Simulation summary

A15 Nb3Al [Pm-3n], -3% biaxial strain in the (001) plane; PBEsol; volume 16 Å³/atom
Sr2HfTiO6 [P4/mmm, #123]; PBEsol; elastic constant C33 359.8 GPa; elastic constant C44 95.76 GPa
Ti2PtPdSi4 [Pm, #6], pressurized to 2.5 GPa; MACE-MPA-0 (machine-learned potential); volume 14 Å³/atom
Rb2S3 [Cmc2_1, #36], same cell size and shape as K2S3; r2SCAN; electron effective mass 0.57 m_e